Task: estimate the r2SCAN+rVV10 result for a free-standing wurtzite (P6_3mc) GaN(0001) slab with 6 cation layers (2×2 supercell, 4 F⁻ adsorbed on the positive surface and as many H⁺ on the negative surface per 35 Å² cell) (remark: not checked against measurements; the relaxation didn't fully converge).
Answer: mean cation–anion bond length in cation layer 1 (numbered from the positively polarized face) 2.030 angstrom, mean cation–anion bond length in cation layer 2 (numbered from the positively polarized face) 1.949 angstrom, mean cation–anion bond length in cation layer 3 (numbered from the positively polarized face) 1.950 angstrom, mean cation–anion bond length in cation layer 4 (numbered from the positively polarized face) 1.950 angstrom, mean cation–anion bond length in cation layer 5 (numbered from the positively polarized face) 1.952 angstrom and mean cation–anion bond length in cation layer 6 (numbered from the positively polarized face) 1.939 angstrom

Q: What does r2SCAN+rVV10 give for a free-standing (10-10) film of 10 cation layers cut from α (corundum, R-3c) Ga2O3 (indexed on a 5.0 × 5.0 × 13.4 Å cell, with 3 H2O taken up on each face per 67 Å² cell) (remark: not checked against measurements)?
A: The bond length averaged over cation layer 1 as counted from each of the two surfaces is 1.945 angstrom, the bond length averaged over cation layer 2 as counted from each of the two surfaces is 1.973 angstrom, the bond length averaged over cation layer 3 as counted from each of the two surfaces is 1.976 angstrom, the bond length averaged over cation layer 4 as counted from each of the two surfaces is 1.986 angstrom and the bond length averaged over cation layer 5 as counted from each of the two surfaces is 1.983 angstrom.

Q: What does r2SCAN+rVV10 give for a freestanding (100)-oriented antipolar Pbca Hf0.5Zr0.5O2 thin film with a thickness of 6 cation layers (indices based on a 10.0 × 5.2 × 5.1 Å unit cell, layered Hf/Zr ordering, 1 adsorbed HF per face, 27 Å² surface cell) (remark: not checked against measurements)?
A: The bond length averaged over cation layer 1 as counted from each of the two surfaces is 2.093 angstrom, the bond length averaged over cation layer 2 as counted from each of the two surfaces is 2.139 angstrom and the bond length averaged over cation layer 3 as counted from each of the two surfaces is 2.142 angstrom.

Task: estimate the r2SCAN+rVV10 result for a freestanding (101)-oriented rutile GeO2 (P42/mnm) film 6 cation layers thick (relaxed in-plane lattice parameters, as-cut surface areas, clean surfaces) (remark: not checked against measurements).
Answer: bond length averaged over cation layer 1 as counted from each of the two surfaces 1.852 angstrom, bond length averaged over cation layer 2 as counted from each of the two surfaces 1.879 angstrom and bond length averaged over cation layer 3 as counted from each of the two surfaces 1.880 angstrom